Calculated properties

## AlAs2Ga2P [#119]
PET-MAD-S 1.6 (machine-learned potential) results
min. optical phonon freq. at Γ (imag. as negative): 85.53 1/cm

## Mo7Ta [#10]
EAM (force field) results
min. optical phonon freq. at Γ (imag. as negative): 94.70 1/cm